First-principles data

We ran r²SCAN on an Ag atom occupying a C lattice site in Si2CN4 (silicon carbodiimide nitride) (Aea2) (remark: this charge state isn't settled) and found that its nearest-neighbour distance dNN of Ag (neighbour: N), charge +2 is 2.09 angstrom, its off-center displacement of Ag (charge state +2) is 1.60 angstrom, its nearest-neighbour distance dNN of Ag (neighbour: N), charge 0 is 1.95 angstrom and its off-center displacement of Ag (charge state 0) is 1.18 angstrom.